| crystal | case | functional | remark | shortest Zn-Ru distance from the solute [Å] | shortest Zn-Ti distance from the solute [Å] | Voronoi volume of the Zn solute [Å³] |
|---|---|---|---|---|---|---|
| Zn at the Ru(0001)/Ti(0001) coincidence interface | most stable site, one solute atom per 1.01 nm², matched at 16:13 surface cells, rotated by 13.9°, Ti strained by 2.2% and 2.2% | r²SCAN | an idealized interface, with no sites tried inside the Ti | 2.63 | 2.74 | 14.2 |